DFT results

Crystal	Case	Functional	Remark	Local moment on the Rh atom (charge +2, in its PAW sphere) [μB]	Local moment on the Rh atom (charge 0, in its PAW sphere) [μB]	Local moment on the Rh atom (charge -1, in its PAW sphere) [μB]
rock salt magnesia	point defect Rh_Mg	r2SCAN	the spin is unsure	0.68	0.81	1.67